With GFN1-xTB (tight binding), we obtain for SnSi4Ge5 (space group I-4m2) (+3% biaxial strain in the (001) plane) a strain energy of 13.02 meV atom⁻¹ and a direction-averaged in-plane stress σip (positive for tension) of 2.807 GPa.
Calculations on tetragonal BaSrTi2O6 (BST 50/50) (space group P4/mmm, no. 123) (uniaxial strain ∥ [001]: -1.5%) with PBE yield a strain energy of 2.397 meV atom⁻¹ and a σ_uniaxial (tensile > 0) of -3.929 GPa.
With PET-OMAD-S (machine-learned potential), we obtain for tetragonal Ge1 Sb1 Sc1 Te4 (space group I-4m2, no. 119) (-1.5% biaxial strain parallel to (001)) a strain energy of 5.806 meV atom⁻¹ and a direction-averaged in-plane stress σip (positive for tension) of -2.206 GPa.
Calculations on CdHg3Se4 (space group P-43m) (-1.5% biaxial strain in the (001) plane) with LDA yield a strain energy of 1.570 meV atom⁻¹ and a direction-averaged in-plane stress σip (positive for tension) of -0.627 GPa.
Calculations on tetragonal Ba2 O6 Ti1 Zr1 (space group P4/mmm, no. 123) (uniaxial strain ∥ [110]: +1%) with rigid-ion Morse (force field) yield a strain energy of 1.047 meV atom⁻¹ and a σ_uniaxial (tensile > 0) of 2.413 GPa.
With EAM (force field), we obtain for orthorhombic Al3 Ni5 (space group Cmmm, no. 65) (-2% biaxial strain parallel to (001)) a strain energy of 8.325 meV atom⁻¹ and a direction-averaged in-plane stress σip (positive for tension) of -6.068 GPa.
Calculations on monoclinic barium bismuth oxide (space group C2/m, no. 12) (uniaxial ε_[010] = +1%, ε⊥ = 0) with PBE yield a strain energy of 0.882 meV atom⁻¹ and a σ_uniaxial (tensile > 0) of 1.649 GPa.
With PET-OMAD-S (machine-learned potential), we obtain for zinc-blende BeSe (space group F-43m) (-1% uniaxial strain along [110]) a strain energy of 0.763 meV atom⁻¹ and a σ_uniaxial (tensile > 0) of -1.406 GPa.
Calculations on trigonal ordered AlSe0.5S0.5 (space group P3m1, no. 156) (+4.5% biaxial strain parallel to (0001)) with r²SCAN+D3(BJ) (remark: doubtful) yield a strain energy of 36.23 meV atom⁻¹.
Calculations on a 2D slab of GaSe (gallium monoselenide) (biaxial in-plane strain ε = +0.75%) with r2SCAN yield a strain energy of 0.899 meV atom⁻¹ and a mean in-plane 2D stress (positive = tensile) of 0.743 N/m.
With PET-OMat-S+D3(BJ) (machine-learned potential), we obtain for monoclinic ordered Ga0.5Al0.5N (space group Pm, no. 6) ((100) in-plane biaxial strain of +1.5%, no out-of-plane cell relaxation) a strain energy of 7.229 meV atom⁻¹ and a direction-averaged in-plane stress σip (positive for tension) of 8.407 GPa.
Calculations on tetragonal Ba2 Nb1 O6 Zr1 (space group P4/mmm, no. 123) (uniaxial strain ∥ [001]: -3%) with PET-MAD-S 1.6 (machine-learned potential) yield a strain energy of 12.66 meV atom⁻¹ and a σ_uniaxial (tensile > 0) of -9.902 GPa.
With MEAM (force field), we obtain for PtCu4 (space group R-3m) (+1.5% biaxial strain in the (0001) plane) a strain energy of 4.639 meV atom⁻¹ and a direction-averaged in-plane stress σip (positive for tension) of 3.743 GPa.
With PET-OMat-S (machine-learned potential), we obtain for Ga2AlAs3 (space group Imm2) (+0.8% uniaxial strain along [010]) a strain energy of 0.465 meV atom⁻¹ and a σ_uniaxial (tensile > 0) of 0.792 GPa.
With PBEsol, we obtain for TlSe-type In0.5Ga0.5Se (space group I4/mcm, no. 140) (+1.5% biaxial strain parallel to (110)) a strain energy of 2.269 meV atom⁻¹ and a direction-averaged in-plane stress σip (positive for tension) of 1.024 GPa.
Calculations on triclinic SiO2 (silicon(IV) oxide) (space group P1, no. 1) (-1% biaxial strain parallel to (001)) with Tersoff (force field) yield a strain energy of 1.001 meV atom⁻¹ and a direction-averaged in-plane stress σip (positive for tension) of -0.847 GPa.
Calculations on cubic Sc2Ge2O7 (scandium digermanate) (space group Fd-3m, no. 227) (-1.6% biaxial strain parallel to (111)) with PBEsol yield a strain energy of 7.215 meV atom⁻¹ and a direction-averaged in-plane stress σip (positive for tension) of -7.071 GPa.
With PET-OMat-S (machine-learned potential), we obtain for FeCoPdCu (space group Pmmm) (-3% biaxial strain in the (001) plane) a strain energy of 21.57 meV atom⁻¹ and a direction-averaged in-plane stress σip (positive for tension) of -9.895 GPa.
With PBEsol, we obtain for orthorhombic Ga1 In1 N3 Sc1 (space group Imm2, no. 44) (+2.4% biaxial strain parallel to (001)) a strain energy of 7.015 meV atom⁻¹ and a direction-averaged in-plane stress σip (positive for tension) of 3.380 GPa.
Calculations on Y2PCl3 (space group P4/mmm) (-0.75% biaxial strain in the (100) plane) with PBEsol yield a strain energy of 1.750 meV atom⁻¹ and a direction-averaged in-plane stress σip (positive for tension) of -1.333 GPa.
With PET-OMAD-S (machine-learned potential), we obtain for InB2N3 (space group Cm) (+3% shear strain between [100] and [010]) a strain energy of 4.539 meV atom⁻¹ and a shear component of the stress tensor of 4.511 GPa.
Calculations on tetragonal ordered Mg0.5Zn0.5O (space group P-4m2, no. 115) (+0.75% biaxial strain parallel to (001)) with PET-OMat-S (machine-learned potential) yield a strain energy of 0.485 meV atom⁻¹ and a direction-averaged in-plane stress σip (positive for tension) of 0.839 GPa.
Calculations on BaSrZr2O6 (space group Amm2) (-1.2% uniaxial strain along [001]) with PBEsol yield a strain energy of 1.253 meV atom⁻¹ and a σ_uniaxial (tensile > 0) of -2.392 GPa.
Calculations on kesterite copper zinc tin sulphide (-0.8% biaxial strain parallel to (001)) with PET-OMat-S (machine-learned potential) yield a strain energy of 0.633 meV atom⁻¹ and a direction-averaged in-plane stress σip (positive for tension) of -0.626 GPa.
With LDA, we obtain for monoclinic Ge4 N4 O1 S1 (space group Cm, no. 8) ((001) in-plane biaxial strain of -3%, no out-of-plane cell relaxation) a strain energy of 17.18 meV atom⁻¹ and a direction-averaged in-plane stress σip (positive for tension) of -6.268 GPa.
Calculations on SnSi2Ge3 (space group Cc) (+0.75% biaxial strain in the (001) plane) with GFN1-xTB (tight binding) yield a strain energy of 1.232 meV atom⁻¹ and a direction-averaged in-plane stress σip (positive for tension) of 1.060 GPa.
With PET-MAD-S 1.6 (machine-learned potential), we obtain for tetragonal Lu1 Na1 S1 Se1 (space group I41md, no. 109) (uniaxial ε_[110] = +1.5%, ε⊥ = 0) a strain energy of 1.845 meV atom⁻¹ and a σ_uniaxial (tensile > 0) of 1.714 GPa.
Calculations on orthorhombic C2 Ta1 Zr1 (space group Pmm2, no. 25) (-1.5% biaxial strain parallel to (001)) with PBEsol (remark: doubtful) yield a strain energy of 10.57 meV atom⁻¹.
Calculations on monoclinic Hf2 S8 Sn1 Zr1 (space group P2/m, no. 10) ((001) in-plane biaxial strain of +3.6%, no out-of-plane cell relaxation) with PBE+D3(BJ) yield a strain energy of 25.14 meV atom⁻¹ and a direction-averaged in-plane stress σip (positive for tension) of 4.952 GPa.
Calculations on orthorhombic Nb1 O4 V1 (space group Cmmm, no. 65) (+1% biaxial strain parallel to (010)) with CHGNet 0.3.0 (machine-learned potential) yield a strain energy of 2.703 meV atom⁻¹ and a direction-averaged in-plane stress σip (positive for tension) of 3.543 GPa.
Calculations on orthorhombic Al1 Ga1 In1 P3 (space group Imm2, no. 44) (-1% biaxial strain parallel to (001)) with PBE+D3(BJ) yield a strain energy of 1.619 meV atom⁻¹ and a direction-averaged in-plane stress σip (positive for tension) of -1.195 GPa.
Calculations on rhombohedral Co2 Ni1 Ru1 Si8 (space group R3m, no. 160) (uniaxial strain ∥ [11-20]: -4.5%) with SevenNet-0 (machine-learned potential) yield a strain energy of 2.025 meV atom⁻¹ and a σ_uniaxial (tensile > 0) of -0.944 GPa.